r2SCAN with semicore states predicts that an O atom (bonded to 3 In at 2.09 to 2.11 Å) in InGaZnO4 (amorphous, low density, 4.75 g/cm³) (sample 2, generated by quenching, no defect introduced) (remark: such values missed their lab check; a learned potential made the glass) has a C_Q(¹⁷O) of 4.18 MHz. LAK on r2SCAN geometries gives an O atom (bonded to 3 In and 1 Zn; 3.54 Å from the defect) at interstitial H (charge -1; as H on metal; nearest metals In at 1.8 Å, In at 2.0 Å, Ga at 2.1 Å, In at 2.6 Å and In at 3.5 Å) in amorphous In-Ga-Zn-O (In:Ga:Zn = 4:2:3) (remark: such values missed their lab check; a learned potential made the glass; usually not the lowest form at this charge; the sign means little, as η is near 1) a C_Q(¹⁷O) of -2.58 MHz. HSE06 on r2SCAN geometries gives an O atom (bonded to 1 In, 1 Ga and 1 Zn; 3.56 Å from the defect) at an O vacancy holding one H (charge -1; as H on metal; the missing O was bonded to 2 In, 1 Ga and 1 Zn; nearest metals In at 2.0 Å, In at 2.2 Å, Ga at 2.2 Å, Zn at 2.3 Å and Ga at 3.5 Å) in amorphous In-Ga-Zn-O (In:Ga:Zn = 1:3:2) (remark: such values missed their lab check; a learned potential made the glass; metals trap two of the electrons, and in HSE06 such forms are almost never as stable as charge +1) a C_Q(¹⁷O) of 5.53 MHz. LAK on r2SCAN geometries gives an O atom (bonded to 1 In, 1 Ga and 2 Zn; 3.98 Å from the defect) at interstitial H (charge -1; as a hydroxyl; nearest metals Zn at 2.4 Å, Ga at 2.5 Å, In at 2.6 Å, In at 2.7 Å and In at 2.8 Å) in amorphous In-Ga-Zn-O (In:Ga:Zn = 5:1:3) (remark: such values missed their lab check; a learned potential made the glass; metals trap two of the electrons, and in HSE06 such forms are almost never as stable as charge +1) a C_Q(¹⁷O) of 3.05 MHz. r2SCAN predicts that an O atom (bonded to 3 Ga; 3.16 Å from the defect) (the higher in coupling of 2 such) at interstitial H (charge +1; as a hydroxyl; nearest metals Ga at 2.5 Å, Ga at 2.5 Å, Zn at 2.6 Å, Zn at 2.9 Å and Ga at 3.1 Å) in amorphous Ga-Zn oxide (Ga:Zn = 5:1) (remark: such values missed their lab check; a learned potential made the glass) has a C_Q(¹⁷O) of 4.43 MHz and a quadrupolar asymmetry parameter ηQ of 0.28. LAK on r2SCAN geometries gives an O atom (of a hydroxyl; neighbours Ga at 1.94 Å (which has 5 O), In at 2.20 Å (6 O); H at 0.985 Å; 0.99 Å from the defect) at interstitial H (charge -1; as a hydroxyl; nearest metals Ga at 2.5 Å, Ga at 2.6 Å, In at 2.7 Å, In at 2.7 Å and In at 2.8 Å) in amorphous In-Ga-Zn-O (In:Ga:Zn = 2:1:1) (remark: such values missed their lab check; a learned potential made the glass; metals trap two of the electrons, and in HSE06 such forms are almost never as stable as charge +1; includes a lasting rearrangement of the glass) a C_Q(¹⁷O) of -4.86 MHz and a quadrupolar asymmetry parameter ηQ of 0.68. r2SCAN with semicore states gives an O atom (bonded to 3 In and 1 Zn at 1.88 to 2.38 Å) in amorphous In-Ga-Zn-O (In:Ga:Zn = 2:1:2) (sample 2, generated by quenching, no defect introduced) (remark: such values missed their lab check; a learned potential made the glass) a C_Q(¹⁷O) of 3.41 MHz. r2SCAN predicts that an O atom (bonded to 4 In; to 3 In without the defect; 2.52 Å from the defect) at interstitial H (charge -1; as H on metal; nearest metals In at 1.9 Å, In at 2.0 Å, Ga at 3.0 Å, In at 3.1 Å and In at 3.4 Å) in amorphous In-Ga oxide (In:Ga = 3:1) (remark: such values missed their lab check; a learned potential made the glass; usually not the lowest form at this charge; includes a lasting rearrangement of the glass; the sign means little, as η is near 1) has a C_Q(¹⁷O) of 3.24 MHz and a quadrupolar asymmetry parameter ηQ of 0.93. HSE06 on r2SCAN geometries predicts that an O atom (bonded to 1 Ga and 2 Zn; 2.47 Å from the defect) at an O vacancy holding two H (charge +2; as one H on metal and a hydroxyl; the missing O was bonded to 1 In, 2 Ga and 1 Zn; nearest metals Ga at 1.7 Å, Ga at 2.2 Å, In at 2.4 Å, Zn at 2.5 Å and Zn at 3.6 Å) in amorphous In-Ga-Zn-O (In:Ga:Zn = 1:2:1) (remark: such values missed their lab check; a learned potential made the glass) has a C_Q(¹⁷O) of 4.32 MHz. HSE06 on r2SCAN geometries predicts that an O atom (bonded to 1 In and 3 Zn; 3.64 Å from the defect) at an O vacancy (charge +2; the missing O was bonded to 2 In and 1 Ga; nearest metals In at 2.2 Å, Ga at 2.5 Å, Zn at 3.2 Å, Zn at 3.3 Å and In at 3.3 Å) in amorphous In-Ga-Zn-O (In:Ga:Zn = 5:1:6) (remark: such values missed their lab check; a learned potential made the glass; includes a lasting rearrangement of the glass; the sign means little, as η is near 1) has a C_Q(¹⁷O) of -2.04 MHz. r2SCAN gives an O atom (bonded to 2 In and 1 Zn; 3.84 Å from the defect) at interstitial H (charge -1; as a hydroxyl; nearest metals Zn at 2.4 Å, Zn at 2.5 Å, In at 2.8 Å, In at 2.9 Å and In at 2.9 Å) in amorphous In-Ga-Zn-O (In:Ga:Zn = 2:2:1) (remark: such values missed their lab check; a learned potential made the glass; metals trap two of the electrons, and in HSE06 such forms are almost never as stable as charge +1; includes a lasting rearrangement of the glass) a C_Q(¹⁷O) of -3.83 MHz and a quadrupolar asymmetry parameter ηQ of 0.78. HSE06 on r2SCAN geometries gives an O atom (bonded to 3 Ga; 3.70 Å from the defect) at an O vacancy holding one H (charge -1; as H on metal; the missing O was bonded to 4 Ga; nearest metals Ga at 1.2 Å, Ga at 1.5 Å, Ga at 3.2 Å, Ga at 3.4 Å and Ga at 3.4 Å) in Ga2O3 in the amorphous phase (remark: such values missed their lab check; a learned potential made the glass; metals trap two of the electrons, and in HSE06 such forms are almost never as stable as charge +1) a C_Q(¹⁷O) of 5.82 MHz.